Task: estimate the DFT-LDA result for a (100) slab of hafnium titanium silicide (HfTi2Si2) (space group P4/mbm, #127) (10.3 Å film).
Answer: DOS within ~0.2 eV of E_F 0.978 states/eV per atom

Q: What does DFT-LDA give for a (010) slab of rubidium titanium fluoride (Rb2TiF5) (space group Immm, #71) (9.5 Å film)?
A: The DOS within ~0.2 eV of E_F is 0.522 states/eV per atom, the spin polarisation in the vicinity of the Fermi level is 91.85 % and the max. atomic spin moment m_s is 1.092 μ_B.